First-principles data

Compound, Case, Method, Remark, Result
Mo(110) with its terrace covered by 0.9 F per nm², "etch step *MoO2F + *F → MoO2F2(g) (the Mo is an adatom, and takes F from the terrace), 1.12 nm² surface cell", rev-vdW-DF2//r2SCAN+rVV10, not checked against measurements, "overall reaction energy to the desorbed products 4.29 eV; reaction energy to the adsorbed products, before desorption 0.54 eV; E_des of the gaseous product 3.75 eV; ΔE_rxn with the product adsorbed in its lowest-energy form found 0.23 eV; negative of the adsorption energy of the gaseous product in its most stable adsorbed form found 4.06 eV"
the reaction IrF3* → IrF2* + F* on Al/Ir-terminated IrAl(110), -, optB88-vdW//rev-vdW-DF2, this method puts whole depositions too far uphill, "reaction energy relative to isolated adsorbed species, without coadsorbate interactions -0.20 eV"
O loss from RhO(acac)* to give Rh(acac)* and O* on Rh(111), acac: acetylacetonate, optB88-vdW//rev-vdW-DF2, this method puts whole depositions too far uphill, "reaction energy relative to isolated adsorbed species, without coadsorbate interactions 0.30 eV"
elementary step Ru(CH3C(CH)C(CH2)CH3)(CO)3* → Ru(CO)3* + CH3C(CH)C(CH2)CH3* over the Ru(0001) slab, -, optB88-vdW//rev-vdW-DF2, this method puts whole depositions too far uphill, "reaction energy relative to isolated adsorbed species, without coadsorbate interactions -0.53 eV"
"methylated a-SiO2 representing SiOCH, with surface densities of 2.8 nm⁻² for Si-CH3 and 1.4 nm⁻² for OH", "reaction PhSH → SPh* + H* (by S-H scission, opening one of the surface's Si-O bonds; PhSH = benzenethiol), 1.45 nm² supercell", optB88-vdW//r2SCAN+rVV10, not checked against measurements; one patch of a glass that a learned potential made; the slab may have a lower form, "ΔE, separated reactants → adsorbed products -1.29 eV"
clean copper (100) surface, "reaction aniline → NHPh* + H* (by N-H scission), 1.01 nm² supercell", RPBE//r2SCAN+rVV10, not checked against measurements, "ΔE, separated reactants → adsorbed products 1.13 eV"
a-Si3N4 slab terminated by NH2 (4.3 nm⁻²) and NH (4.3 nm⁻²), "reaction N-H* + MoCl5 → N-MoCl4* + HCl at a full inhibitor layer of acetic acid (bound by AcOH + NH2* → C2H3O2* + NH3; 4.3 per nm²), 1.16 nm² supercell", r2SCAN+rVV10, not checked against measurements; its edge-sharing tetrahedra may be unusually reactive; one patch of a glass that a learned potential made; the by-product is still bonded; the slab has a lower form, ΔE (separated reactants → intermediate with by-product still attached) -0.89 eV
splitting of chemisorbed CH3F into adsorbed CH3 and a fluorine adatom on Si-terminated NbSi2(10-12), -, rev-vdW-DF2, not checked against measurements, "reaction energy relative to isolated adsorbed species, without coadsorbate interactions -2.25 eV"
reaction Ta(N(CH3)2)5* + H* → Ta(N(CH3)2)4* + HN(CH3)2* on Al-terminated Al3Ta(110), -, optB88-vdW//rev-vdW-DF2, this method puts whole depositions too far uphill, "reaction energy relative to isolated adsorbed species, without coadsorbate interactions -1.68 eV"
amorphous Al2O3 with 7.2×10¹⁴ OH/cm², "reaction Mo(MeCp)(CO)2(NO) → Mo(MeCp)(CO)(NO)* + CO (Mo(MeCp)(CO)2(NO) = dicarbonyl(methylcyclopentadienyl)(nitrosyl)molybdenum) at a full inhibitor layer of (dimethylamino)trimethylsilane (bound by SiMe3(NMe2) + H* → SiC3H9* + C2H7N; 2.7 per nm²), 1.11 nm² supercell", HSE06-D3(BJ)//r2SCAN+rVV10, not checked against measurements; one patch of a glass that a learned potential made; the slab has a lower form, "ΔE, separated reactants → adsorbed products 1.60 eV; ΔE, separated reactants → separated products 1.18 eV"
dissociation of adsorbed Mo(NH)(CO)2 into adsorbed MoN(CO)2 and H on Mo/N-terminated β-Mo2N(001), -, optB88-vdW//rev-vdW-DF2, this method puts whole depositions too far uphill, "reaction energy relative to isolated adsorbed species, without coadsorbate interactions 0.07 eV"
clean tungsten (110) surface, "reaction C3H7Si* → C3H7* + Si* at a full inhibitor layer of trichloro(propyl)silane (bound by Si(nPr)Cl3 → SiC3H7* + 3 Cl*; 1.3 per nm²), 1.48 nm² supercell", optB88-vdW//r2SCAN+rVV10, r2SCAN+rVV10 missed its lab check on layers' densities and losses; the products may lie far above their lowest places, "E_rxn, adsorbed final state 1.30 eV"
"decomposition SiH3F* → SiH2F* + H* over Si-terminated PtSi(011), indexed with b < a < c", -, optB88-vdW//rev-vdW-DF2, not checked against measurements, "reaction energy relative to isolated adsorbed species, without coadsorbate interactions -1.21 eV"
SiClI3* decomposition to SiI3* + Cl* on the Si termination of C49-TiSi2(021) in the a < c < b cell setting, -, RPBE//rev-vdW-DF2, not checked against measurements; the surface itself rearranges; an adsorbate has partly split, "reaction energy relative to isolated adsorbed species, without coadsorbate interactions -0.67 eV"
amorphous TiO2 network, "reaction Ti-O + H2O → Ti-OH + H-O of one molecule with one Ti-O bond, representative scissile bond of 1.77 Å, attacked Ti center 6-fold coordinated by O, departing O 2-fold by Ti with a bond angle of 155°", r2SCAN+rVV10, this method missed its lab check on reaction energies; a learned potential made the glass; other bonds change too; the search is unsure in glasses with a metal; the attacked bond doesn't fully break, energy of the product minus that of the free molecule plus the empty glass 0.41 eV
splitting of chemisorbed CH3CN into adsorbed CH2CN and a hydrogen adatom on Si-terminated CoSi2(111), -, r2SCAN+rVV10//rev-vdW-DF2, not checked against measurements, "reaction energy relative to isolated adsorbed species, without coadsorbate interactions 0.37 eV"
the reaction CHNH* → HCN* + H* on N/Ti-terminated TiN(100), -, RPBE//rev-vdW-DF2, not checked against measurements, "reaction energy relative to isolated adsorbed species, without coadsorbate interactions 0.97 eV"
amorphous HfO2 with a surface F density of 6.7 nm⁻², "reaction F* + SiMe3(NMe2) → NMe2* + SiMe3F (SiMe3(NMe2) = (dimethylamino)trimethylsilane), 1.19 nm² supercell", r2SCAN+rVV10, not checked against measurements; one patch of a glass that a learned potential made; the slab has a lower form, "ΔE, separated reactants → adsorbed products -0.48 eV; ΔE, separated reactants → separated products -0.03 eV; by-product desorption energy 0.46 eV"
splitting of chemisorbed SiH2F2 into adsorbed SiH2F and a fluorine adatom on Si-terminated NiSi2(111), -, rev-vdW-DF2, not checked against measurements, "reaction energy relative to isolated adsorbed species, without coadsorbate interactions -0.57 eV"
otherwise H-passivated 4H-SiC(11-20), "reaction CH3* → CH2* + H* (decomposition of an adsorbed fragment; the group's H moves to a surface C atom that is bonded to its site) at two bonded surface atoms (Si-CH3 and bare C), 1.07 nm² surface cell", r2SCAN+rVV10, not checked against measurements, energy of reaction 0.02 eV
SiI2N(CH3)2(ads) → N(CH3)2(ads) + SiI2(ads) on hexagonal MoSi2(10-11) (Si termination), -, optB88-vdW//rev-vdW-DF2, not checked against measurements; the surface itself rearranges, "reaction energy relative to isolated adsorbed species, without coadsorbate interactions -0.37 eV"
the reaction H2O* → OH* + H* on Al-terminated RuAl(100), -, r2SCAN+rVV10//rev-vdW-DF2, not checked against measurements, "reaction energy relative to isolated adsorbed species, without coadsorbate interactions -0.75 eV"
Cl-covered Si(001)-2×1 with rebonded SB steps, "reaction Si2H6(g) + Cl* → SiH3* + SiH3Cl(g) (exchange with a surface group; the two bonds swap partners) at a surface Si atom that is rebonded to a step, 4.73 nm² cell", r2SCAN+rVV10, not checked against measurements; other bonds change too; the product isn't quite the equation's, "energy of reaction between isolated reactants and isolated products -0.30 eV; reaction energy ΔE, separated reactants → adsorbed products (before desorption) 1.47 eV"
(2×1)-reconstructed Si0.5Ge0.5(100) with each dimer atom capped by one Cl, "reaction B2H6 → B2H5* + H*, 1.22 nm² supercell", rev-vdW-DF2//r2SCAN+rVV10, not checked against measurements; one random arrangement of the alloy, "ΔE, separated reactants → adsorbed products 0.65 eV"
the reaction IrCp(CO)2* → Ir(CO)2* + (Cp)* on Ir(111), -, rev-vdW-DF2, this method puts whole depositions too far uphill, "reaction energy relative to isolated adsorbed species, without coadsorbate interactions -0.21 eV"